compound  symmetry  case  theory  remark  result
α-quartz silicon(IV) oxide  P3_221  (V_O + Mg_Si) complex, net spin 0 μB at charge 0 and 1 μB at charge -1, in a metastable form at charge 0  HISS  it has rearranged away from the named sites; this method missed its lab check  charge-state transition level (0/−1) referenced to the VBM 4.93 eV; charge-state transition level (0/−1) under the CBM 4.05 eV
4H-carborundum  -  (N_C + Cl_C) complex, in its lowest form at each charge  HSE06  not checked against measurements  charge-state transition level (+2/+1) referenced to the VBM 2.24 eV; ∂(ε(+2/+1) − E_VBM)/∂P 5 meV/GPa; pressure coefficient of EC − ε(+2/+1) -3 meV/GPa
HfO2 (hafnium(IV) oxide)  Pca2_1  (Sc_Hf + C_O) complex, in its lowest form at each charge  r2SCAN  not checked against measurements  charge-state transition level (+3/+2) referenced to the VBM 1.96 eV; ∂(ε(+3/+2) − E_VBM)/∂P -21 meV/GPa; pressure coefficient of EC − ε(+3/+2) 32 meV/GPa
HfZrO4 (hafnium zirconate)  Pc  (V_O + V_O) complex, on the O site with 2 Hf + 2 Zr neighbours at a mean 2.19 Å and the O site with 2 Hf + 2 Zr neighbours at a mean 2.19 Å, net spin 1 μB at charge -1 and 0 μB at charge -2, in a metastable form at charge -2  HSE06  one charge is never the lowest (negative U)  charge-state transition level (−1/−2) referenced to the VBM 5.16 eV; charge-state transition level (−1/−2) under the CBM 0.46 eV
C (carbon)  Fd-3m  point defect Se_C, net spin 1 μB at charge +1 and 0 μB at charge 0  r2SCAN  this method missed its lab check  charge-state transition level (+1/0) referenced to the VBM 3.27 eV; charge-state transition level (+1/0) under the CBM 1.09 eV
GaN (gallium mononitride)  -  (V_Ga + Si_Ga) complex, net spin 1 μB at charge +1 and 2 μB at charge 0  HISS  the spin is unsure; may be a broken-symmetry spin state; this method missed its lab check  charge-state transition level (+1/0) referenced to the VBM 1.43 eV; charge-state transition level (+1/0) under the CBM 2.63 eV